{"formula": "gas-phase oxidative addition Rh(EtCp)(CO) + CH3OH → RhH(CH3O)(EtCp)(CO)", "xc": "PBE0-D3(BJ)//ωB97X-D3(BJ)", "remark": "the same calculation in ωB97M-V missed its lab check on transition metals' reaction enthalpies", "ΔH_rxn at 298 K [kJ/mol]": -58.3}
{"formula": "zircon (ZrSiO4)", "case": "Sr substituting for Si", "xc": "r2SCAN", "shortest Sr–O separation, defect charge 0 [angstrom]": 2.20, "Sr displacement from the ideal lattice site, charge state 0 [angstrom]": 0.83, "shortest Sr–O separation, defect charge -1 [angstrom]": 2.16, "Sr displacement from the ideal lattice site, charge state -1 [angstrom]": 0.83, "shortest Sr–O separation, defect charge -2 [angstrom]": 2.16, "Sr displacement from the ideal lattice site, charge state -2 [angstrom]": 0.91}
{"formula": "the reaction Si3H8* → SiH3SiHSiH3* + H* on Si-terminated tetragonal WSi2(112) precovered with 4.8 CH3 per nm²", "case": "1.24 nm² cell", "xc": "rev-vdW-DF2", "remark": "this method missed its lab check on clean surfaces' barriers; the barrier may be too high, as the path starts above the reactants' lowest state; the surface itself rearranges; the layer rearranges into a higher form than its reference, and a lower one may exist", "forward barrier Ea,fwd, referenced to the adsorbed reactant [eV]": 1.29, "ETS relative to the gas-phase reactant [eV]": 0.92, "change in apparent activation energy relative to the clean surface, both measured from the gas phase [eV]": 1.15}
{"formula": "HfO2(-111) (monoclinic), bare slab with 3.1 HF per nm² added", "case": "recoil ejection of HfF from the surface, 25.49 eV recoil of HfF as a whole along the outward surface normal, 5 Hf-O bonds to the surface, Hf 2.23 Å below the highest atom, 1.31 nm² cell, 0 K, single trajectory, departing fragment = kicked atoms plus any ligands still attached, minus any atoms that broke away", "xc": "r²SCAN molecular dynamics", "m_sph of the departing fragment at t = 97.3 fs [Bohr magnetons]": 0.00, "m_sph of the departing fragment at t = 119.8 fs [Bohr magnetons]": 0.00, "m_sph of the departing fragment at t = 143.8 fs [Bohr magnetons]": 0.00, "m_sph of the departing fragment at t = 172.3 fs [Bohr magnetons]": 0.00, "m_sph of the departing fragment at t = 202.3 fs [Bohr magnetons]": 0.00, "m_sph of the departing fragment at t = 239.8 fs [Bohr magnetons]": 0.00}
{"formula": "clean TiN(100) surface", "case": "intact adsorbed WOCl4, adsorbed at an areal density of 0.86/nm²", "xc": "r²SCAN on r²SCAN+rVV10 geometries", "post-adsorption work function φ [eV]": 4.80}
{"formula": "a-InGaZnO (In:Ga:Zn = 2:1:3)", "case": "O atom (bonded to 2 In and 1 Ga; 3.54 Å from the defect) at interstitial H (charge +1; as a hydroxyl; nearest metals Zn at 2.4 Å, In at 2.5 Å, Zn at 2.7 Å, In at 2.7 Å and Ga at 3.0 Å)", "xc": "LAK on r²SCAN geometries", "remark": "such values missed their lab check; a learned potential made the glass; includes a lasting rearrangement of the glass", "electric quadrupole coupling constant C_Q of the O-17 nucleus [MHz]": 4.98}
{"formula": "Ru(0001), with a quarter layer of O in hcp hollows (2×2)", "case": "N atom (bonded to H and 2 C, and to Ru of the surface; donating an H bond to O) of intact adsorbed HNEt2, coverage 0.99 per nm²", "xc": "PBEsol ΔSCF on r²SCAN+rVV10 geometries", "remark": "its lab check passed, but had no case like this", "BE(N 1s) relative to the Fermi edge with single-line experimental calibration [eV]": 399.35}
{"formula": "a free-standing (0001) film of 6 cation layers cut from wurtzite (P63mc) ZnO", "case": "2×2 cell, with 4 × (OH⁻ added on the positive face and H⁺ added on the negative face) per 36 Å² cell", "xc": "r²SCAN+rVV10", "remark": "not checked against measurements; unsure, as the film's gap is nearly or fully closed in r2SCAN+rVV10; rough", "triplet–singlet energy difference (positive when the singlet is lower) [eV]": -0.2}
{"formula": "a-InGaZnO (In:Ga:Zn = 4:2:3)", "case": "O atom (bonded to 2 Ga and 1 Zn; 3.30 Å from the defect) at an O vacancy holding one H (charge -1; as H on metal; the missing O was bonded to 1 In, 1 Ga and 1 Zn; nearest metals Ga at 1.8 Å, Zn at 2.5 Å, In at 2.6 Å, Zn at 3.0 Å and In at 3.5 Å)", "xc": "LAK on r²SCAN geometries", "remark": "such values missed their lab check; a learned potential made the glass; it may ionize in a larger cell; metals trap two of the electrons, and in HSE06 such forms are almost never as stable as charge +1", "electric quadrupole coupling constant C_Q of the O-17 nucleus [MHz]": 4.15}
{"formula": "non-crystalline Ga-Zn oxide of metal composition Ga:Zn = 1:2", "case": "O atom (bonded to 1 Ga and 3 Zn; 2.85 Å from the defect) at an O vacancy holding one H (charge +1; as H on metal; the missing O was bonded to 1 Ga and 3 Zn; nearest metals Ga at 1.8 Å, Zn at 2.0 Å, Zn at 2.3 Å, Zn at 3.1 Å and Ga at 3.4 Å)", "xc": "HSE06 on r²SCAN geometries", "remark": "such values missed their lab check; a learned potential made the glass; includes a lasting rearrangement of the glass; the sign means little, as η is near 1", "electric quadrupole coupling constant C_Q of the O-17 nucleus [MHz]": -3.23}
{"formula": "isolated slab with 6 metal-atom layers built from bulk P21/c Hf0.5Zr0.5O2 in the (001) orientation", "case": "2×1 lateral cell, Hf and Zr alternating plane by plane, bare surfaces, 2 Lu on Hf sites and 1 O vacancy per 53 Å² cell, dopants in the middle layers", "xc": "r²SCAN on r²SCAN+rVV10 geometries", "remark": "not checked against measurements", "solution energy of Lu taking up bixbyite Lu2O3 and giving off monoclinic HfO2 [eV per Lu]": 0.583}
{"formula": "gaseous SbH2(NHtBu)", "case": "name: (tert-butylamido)dihydridoantimony", "xc": "ωB97X-D3(BJ)", "ZPVE [eV]": 4.170}
{"formula": "P migration toward the surface in the Al-terminated γ-TiAl(110) slab", "case": "indices of the four-atom cell, 1.5 P atoms/nm², from its most stable site 2.15 to 5 Å deep to that up to 2.15 Å deep", "xc": "BEEF-vdW on rescaled rev-vdW-DF2 geometries", "remark": "not checked against measurements; metastable, as a structure with a displaced host atom lies over 1 eV lower; a whole plane shifted sideways, so it may depend on the slab's size; not the effective barrier, as the route passes a lower minimum that would trap the atom", "transition-state energy relative to the initial state, excluding zero-point energy [eV]": 1.44}
{"formula": "zinc-blende AlSb", "case": "Fe interstitial defect, neutral defect with 2 unpaired electrons, concentration 1 × 10²⁰ cm⁻³", "xc": "r²SCAN + T-matrix and Boltzmann transport", "remark": "this method missed its lab check; leaves out scattering by the defect's spin or reorientation", "κL (300 K, massless defect, IFC perturbation only) [W/(m·K)]": 41.1}
{"formula": "surface reaction CH3CH2I(ads) → C2H5(ads) + I(ads) on Rh(111) precovered with 1.9 ethylcyclopentadienyl groups per nm²", "case": "A = 1.57 nm²", "xc": "rev-vdW-DF2", "length of the breaking C-I bond in the transition state [angstrom]": 2.87, "magnitude of the TS imaginary frequency with the slab atoms held fixed [1/cm]": 281, "q_ads(TS), net Bader charge [e]": -0.06, "ZPE correction to Ea,fwd [eV]": -0.09}
{"formula": "interstitial O near the a-HfO2/a-InGa3Zn2O8 interface", "case": "d = 3.1 Å from interface 1 into a-HfO2, first shell: 1 Hf / 2 O (charge +2), 4 Hf (charge -2)", "xc": "TASK", "remark": "one site in one model; a metastable level in HSE06; includes a wider rearrangement of the stack; the defect moves or rebonds away from this site; not converged with the cell's size; its depth differs with its charge; the same calculation in HSE06 missed its lab check", "thermodynamic charge-state transition energy (0/-1) measured from the valence band top of amorphous InGa3Zn2O8 [eV]": 1.19, "thermodynamic charge-state transition energy (-1/-2) measured from the valence band top of amorphous InGa3Zn2O8 [eV]": 1.08}
{"formula": "Mg at the Σ5 (001) twist GB in fcc Ir", "case": "Ir substitutional site, 1.2 Å off the boundary plane, 1 solute/0.74 nm²", "xc": "r2SCAN", "remark": "this method missed its lab check", "segregation energy from substitutional solution in bulk iridium (negative when the solute is bound) [eV]": -0.08}
{"formula": "bixbyite In2O3", "case": "Ag substituting for In, 6-coordinate In site, mean In–O bond length 2.18 Å, spin-only moments 0 μB (charge +2) and 1 μB (charge +1)", "xc": "HSE06", "remark": "a lower electronic state was found; from an extrapolated curve; such barriers missed their lab check, and real ones can be far lower", "Eb,n (classical, CC diagram, q = +2 before capture) [eV]": 0.46}
{"formula": "tetragonal rutile SnO2", "case": "pair made of N substituting for O and N substituting for O, charge -1, spin 1/2, about Cs symmetry, nucleus: N with 3 Sn at 2.01 to 2.02 Å, part of the defect, 3.32 Å from the atom with the most spin", "xc": "HSE06", "spin-up minus spin-down p occupation in the atom's PAW sphere [electrons]": 0.034}
{"formula": "initially unpassivated palladium (111) surface with bromine adsorbed to an areal density of 5.1 atoms/nm²", "case": "removal of one surface atom as Pd(g), cell area 0.79 nm²", "xc": "rev-vdW-DF2//r²SCAN+rVV10", "remark": "not checked against measurements; an upper bound; its electronic state is in doubt; r2SCAN+rVV10's magnetism here may be an artefact", "energy of removal at the most favourable site found, using surface ligands where any are needed [eV]": 4.65}
{"formula": "a Si dangling bond (backed by two Si and one O) with added CH3 near the interface of HfO2/SiO2 on Si(001)", "case": "0.5 Å into the Si from interface 4, the lower (001) face of Si against SiO2", "xc": "HISS", "remark": "one site in one model; shallow levels aren't counted; a lower structure may be missing; its depth differs with its charge", "stable charge q for EV ≤ EF ≤ EC of Si [e]": 0.00}
{"formula": "wet-etch step in which HF in water breaks the In-N bond of the InN cluster model In(OH)F(H2O)-NHIn(OH)2(H2O)", "case": "with 3 extra explicit water molecules and 1 M etchant, route where the new group first attaches to the metal", "xc": "PBE0-D3(BJ)/SMD//B3LYP-D4", "remark": "this method missed its lab check; includes the metal's uptake of water; the metal may hold too few waters; forms with a further bridge, which can be much lower, were left out", "ΔG(separated reactants → reactant complex) at 25 °C [kJ/mol]": -47.1, "relative Gibbs energy of TS1 (In-F formation, 25 °C, separated reactants taken as zero) [kJ/mol]": -16.4, "Gibbs free energy change from the separated reactants to the bond-intact intermediate bearing a new non-water ligand on the metal center at 25 °C [kJ/mol]": -56.9, "Gibbs energy ΔG of the post-reactive complex relative to the reactants at infinite separation (25 °C) [kJ/mol]": -61.0}
{"formula": "amorphous Ga2O3", "case": "Ga atom (bonded to 4 O; 2.94 Å from the defect) at interstitial H (charge -1; as H on metal; nearest metals Ga at 1.6 Å, Ga at 2.0 Å, Ga at 2.7 Å, Ga at 2.9 Å and Ga at 2.9 Å)", "xc": "HSE06 on r²SCAN geometries", "remark": "such values missed their lab check; a learned potential made the glass; usually not the lowest form at this charge", "⁷¹Ga C_Q [MHz]": -11.8}
{"formula": "H3O⁺-mediated Zr–O bond hydrolysis in Zr(OH)3–OZr(OH)3 (ZrO2 cluster model) in aqueous solution", "case": "no additional explicit H2O molecules, 1 mol/L etchant, hydrolytic route", "xc": "ωB97M-V/SMD//B3LYP-D4", "remark": "this method missed its lab check; the metal has fewer neighbors than in many solids, so may react far more easily than its film; the metal may hold too few waters; with so few waters the barrier may be far off; ωB97M-V's barriers on metals are below measured ones; forms with a further bridge, which can be much lower, were left out", "ΔG‡ component at 25 °C from the electronic energy in vacuum [kJ/mol]": 101.4, "continuum solvation contribution to ΔG‡ at 25 °C [kJ/mol]": -34.1, "ΔZPE term of the free-energy barrier ΔG‡ at 25 °C [kJ/mol]": -7.7, "thermal enthalpy part of the Gibbs energy barrier at 25 °C [kJ/mol]": -2.0, "−TΔS contribution to ΔG‡ at 25 °C [kJ/mol]": 3.4}